Simulation summary

compound & space group & method & remark & result \\
\hline
Sb$_8$Se$_9$ & R$\bar{3}$m & r2SCAN+rVV10 & metallic, and in good metals electrons carry most of the heat & K/G 1.67; compressional wave velocity 3.27 km/s; v$_t$ 1.89 km/s; mean acoustic wave velocity 2.09 km/s; T$_D$ 206 K; κ$_L$,min 0.43 W/m·K \\
B$_2$Cr$_2$Ir & Immm & r²SCAN & - & paramagnetic Curie–Weiss temperature -872 K \\
AlCMn$_3$ & Pm$\bar{3}$m & r²SCAN & - & imaginary part of the interband dielectric function at 3 eV 13; imaginary part of the interband dielectric function at 5 eV 9.3 \\
CrIrV$_{14}$ & Cmmm & r²SCAN & - & minimum V–Cr interatomic distance 2.55 Å; smallest vanadium–vanadium separation d$_{min}$ 2.55 Å; minimum V–Ir interatomic distance 2.58 Å \\
Ca$_8$Fe$_3$N$_8$ & C2/m & r²SCAN & - & calculated band gap of the insulating spin channel 0.72 eV \\
HgNiPuO6 & C2/c & r2SCAN+U & - & 5f orbital population per Pu atom (occupied states) 4.8; centre of gravity of the occupied Pu 5f states with respect to the top of the valence band -2.06 eV; 2p orbital population per O atom (occupied states) 4.6; centre of gravity of the occupied O 2p states with respect to the top of the valence band -2.71 eV \\
Li$_2$NiNpO$_6$ & P1 & r2SCAN+U & - & ΔH$_f$ -2.14 eV per atom \\
AlNa$_3$O$_6$Sc$_2$ & C2/m & r²SCAN & - & ΔH$_f$ -2.96 eV per atom \\
Ag$_3$Zn$_2$ & C2/c & r²SCAN & - & reflectance at 450 nm 67 %; reflectance at 550 nm 78 %; reflectance at 633 nm 84 %; reflectance at 650 nm 85 % \\
Ti4SnTe8 & R-3m & r2SCAN+rVV10 & - & net magnetization 0.064 T; spin polarization at E$_F$ 87 % \\
Co$_7$FeIr$_2$ & P$\bar{1}$ & r²SCAN & - & 3d orbital population per Fe atom (occupied states) 6.6; E$_F$-referenced center of mass of the occupied Fe 3d partial DOS -3.16 eV; 3d orbital population per Co atom (occupied states) 7.7; E$_F$-referenced center of mass of the occupied Co 3d partial DOS -2.88 eV; 5d orbital population per Ir atom (occupied states) 8.1; E$_F$-referenced center of mass of the occupied Ir 5d partial DOS -3.72 eV \\
Na2PdO2 & Cmc21 & r2SCAN with spin–orbit coupling & - & spin splitting of the valence band 0.00 meV; spin splitting of the conduction band 11 meV \\
Au$_3$Ba$_3$Ga$_2$ & Cmcm & r²SCAN & - & 5p orbital population per Ba atom (occupied states) 6.0; E$_F$-referenced center of mass of the occupied Ba 5p partial DOS -14.09 eV; 5d orbital population per Au atom (occupied states) 9.7; E$_F$-referenced center of mass of the occupied Au 5d partial DOS -4.65 eV; 4s orbital population per Ga atom (occupied states) 1.6; E$_F$-referenced center of mass of the occupied Ga 4s partial DOS -5.98 eV \\
K4Ac3CdO8 & C2/m & r²SCAN & - & cell volume per atom 19.1 Å^3/atom \\
Ag$_2$AsS$_2$ & C2/m & r²SCAN & - & K$_0$ 47 GPa \\
Ni6AlSi & P4/mmm & r²SCAN & - & unscreened Drude plasma energy 2.91 eV; lowest bare plasma energy over all polarisations 2.83 eV; position of the lowest plasmon resonance 20.01 eV; negative of the ratio of the real to the imaginary part of the permittivity at 633 nm 0.46; solar absorptance α$_s$ (opaque) 33 %; visible transmittance T$_{vis}$ at a film thickness of 10 nm 18 % \\
CFe$_2$Pr$_2$Si$_2$ & C2/m & r²SCAN & - & total magnetic moment without the 4f contribution 0.00 μB per formula unit \\
monoclinic Gd$_2$O$_3$ & C2/m & r²SCAN & - & 5d orbital population per Gd atom (occupied states) 1.2; centre of gravity of the occupied Gd 5d states with respect to the top of the valence band -2.20 eV; 4f orbital population per Gd atom (occupied states) 7.1; centre of gravity of the occupied Gd 4f states with respect to the top of the valence band -2.10 eV; 2p orbital population per O atom (occupied states) 4.9; centre of gravity of the occupied O 2p states with respect to the top of the valence band -1.64 eV \\
Ba$_2$F$_2$O$_2$ & C2/m & r²SCAN & - & energy above hull (E$_{hull}$) 18 meV/atom; cohesive energy of the solid 5.04 eV per atom; density 5.29 g cm⁻³ \\
Ba$_3$Cu$_2$Ga$_9$ & Immm & r²SCAN & - & cell volume per atom 22.3 Å^3/atom \\
CN$_2$S$_2$Y$_6$ & C2/m & r²SCAN & - & unscreened Drude plasma energy 3.13 eV; lowest bare plasma energy over all polarisations 2.69 eV; position of the lowest plasmon resonance 14.46 eV; solar absorptance α$_s$ (opaque) 62 %; visible transmittance T$_{vis}$ at a film thickness of 10 nm 53 %; width of the hyperbolic region 0.00 eV \\
GaNi$_2$Sc$_2$ & Immm & r²SCAN & - & N(E$_F$) 0.57 per eV per atom \\
Ge$_2$Rh$_2$Tb & I4/mmm & r²SCAN & - & N(E$_F$) 0.49 per eV per atom \\
RbWF6 & P-1 & r2SCAN+U & - & bandgap pressure coefficient α$_P$ -35.8 meV/GPa; calculated ∂E$_g$/∂(ln V) 0.63 eV; calculated slope of the minimum direct gap vs. ln(V/V$_0$) 0.30 eV; fractional change in magnetic moment per fractional change in volume 0.01; bulk modulus 17.5 GPa \\
NaPb2IO6 & Fm-3m & r²SCAN & - & highest NQR transition frequency for O 2.19 MHz \\
β-ILiO$_3$ & - & r²SCAN & - & in-plane electron effective mass m*$_{ab}$ 5.2 mₑ; electron m* (∥ c) 1.2 mₑ \\
Ca$_2$CuGa$_6$ & P$\bar{3}$m1 & r²SCAN & - & width of the hyperbolic region 0.00 eV; ⟨ε$_2$^inter⟩ (800–2500 nm) 58 \\
Tl3U2NpSe6 & C2/m & r2SCAN+rVV10 & - & m$_e$*[100] 0.31 mₑ; electron effective mass along b 0.35 mₑ; conduction-band effective mass normal to the (001) plane 4.5 mₑ \\
C$_{22}$H$_{14}$N$_2$ & P$\bar{1}$ & HSE06 & - & calculated direct gap E$_g$^dir 3.25 eV; bandgap calculated with spin–orbit coupling (SOC) 3.22 eV \\
HfHgS$_2$ & P3m1 & r2SCAN+rVV10 shifted to the HSE06 gap & - & static refractive index n(0) 3.19; electronic dielectric constant 10.2; RI at 589 nm 3.34; Δn (long-wavelength limit) 0.113; birefringence (λ = 589 nm) 0.727; direct-transition absorption onset at α = 1 × 10⁴ cm⁻¹ 0.63 eV \\
ClFIPu & R3m & r2SCAN+rVV10 & - & minimum Pu–F interatomic distance 2.39 Å; minimum Pu–Cl interatomic distance 2.92 Å; minimum I–F interatomic distance 3.27 Å \\
Fr$_3$NaO$_8$ & I$\bar{4}$2m & r2SCAN shifted to the HSE06 gap & - & calculated optical absorption onset relative to E$_g$ 0.04 eV; direct-transition absorption onset at α = 10 × 10⁴ cm⁻¹ 7.06 eV; 589 nm absorption coefficient due to k-conserving transitions 0.00 per μm; maximum theoretical PV efficiency for a 0.5-micrometer-thick absorber (direct absorption only) 7.7 % \\